DFT results

Within HSEsol, AsInS (space group P2_1/m) is found to have a calculated density of 5.77 g/cm³ and a formation energy ΔEcp relative to the most competing phases of 63 meV atom⁻¹.

Within r2SCAN, Er11Ir4Tl9 (space group Cmmm) is found to have a calculated density of 12.85 g/cm³, a formation energy ΔEcp relative to the most competing phases of -1 meV atom⁻¹ and a density of states at the Fermi level of 0.48 per eV per atom.

Au2Ti (space group I4/mmm) was studied in PBEsol, where its calculated density equals 14.87 g/cm³, its formation energy ΔEcp relative to the most competing phases equals -54 meV atom⁻¹ and its density of states at the Fermi level equals 0.47 per eV per atom.

Within r2SCAN+D4, Ta3Te2 (space group I4/mmm) is found to have a calculated density of 11.72 g/cm³ and a density of states at the Fermi level of 0.46 per eV per atom.

Cl4RbTl (space group I4_1/a) was studied in r2SCAN+rVV10, where its calculated density equals 3.76 g/cm³, its formation energy ΔEcp relative to the most competing phases equals 16 meV atom⁻¹ and its cohesion energy equals 2.83 eV per atom.

When TiNiSn (F-43m) is measured, the density is 7.14 g/cm³ (AgAsMg type, powder, X-ray density). half-Heusler titanium nickel stannide (space group F-43m) was studied in r2SCAN+rVV10, where its calculated density equals 7.34 g/cm³, its formation energy ΔEcp relative to the most competing phases equals -135 meV atom⁻¹ and its cohesion energy equals 5.03 eV per atom.

Within r2SCAN, CdS4Zn3 (space group P-43m) is found to have a calculated density of 4.33 g/cm³, a formation energy ΔEcp relative to the most competing phases of 18 meV atom⁻¹ and a cohesion energy of 3.08 eV per atom.

Within r2SCAN, Mg3Nb2O8 (space group C2/m) is found to have a calculated density of 4.19 g/cm³, a formation energy ΔEcp relative to the most competing phases of 47 meV atom⁻¹ and a cohesion energy of 6.08 eV per atom.

Ca3WO6 (space group R-3) was studied in r2SCAN+rVV10, where its calculated density equals 4.84 g/cm³, its formation energy ΔEcp relative to the most competing phases equals -48 meV atom⁻¹ and its cohesion energy equals 6.32 eV per atom.

Bi5Se8 (space group F-43m) was studied in r2SCAN+rVV10, where its calculated density equals 6.48 g/cm³, its formation energy ΔEcp relative to the most competing phases equals 113 meV atom⁻¹, its cohesion energy equals 2.93 eV per atom and its density of states at the Fermi level equals 0.379 per eV per atom.

Er6MnTe2 (space group P-62m) was studied in r2SCAN, where its calculated density equals 9.18 g/cm³, its formation energy ΔEcp relative to the most competing phases equals -7 meV atom⁻¹ and its density of states at the Fermi level equals 0.53 per eV per atom.

Within r2SCAN, AgCs2NbSe4 (space group Fddd) is found to have a calculated density of 4.49 g/cm³, a formation energy ΔEcp relative to the most competing phases of -25 meV atom⁻¹ and a cohesion energy of 3.74 eV per atom.

Within r2SCAN, O6Pd3Rb (space group C2/m) is found to have a calculated density of 5.02 g/cm³, a formation energy ΔEcp relative to the most competing phases of -5 meV atom⁻¹ and a cohesion energy of 3.74 eV per atom.

PdS3Si (space group C2/m) was studied in r2SCAN, where its calculated density equals 3.00 g/cm³, its formation energy ΔEcp relative to the most competing phases equals 52 meV atom⁻¹ and its cohesion energy equals 4.12 eV per atom.

Within r2SCAN+rVV10, CdMg2Te3 (space group Imm2) is found to have a calculated density of 4.46 g/cm³, a formation energy ΔEcp relative to the most competing phases of 2 meV atom⁻¹ and a cohesion energy of 2.93 eV per atom.

When BaAlF5 (α, orthorhombic, P212121) is measured, the density is 4.53 g/cm³ (powder). Within r2SCAN+rVV10, γ-barium aluminum pentafluoride is found to have a calculated density of 4.69 g/cm³, a formation energy ΔEcp relative to the most competing phases of 9 meV atom⁻¹ and a cohesion energy of 5.58 eV per atom.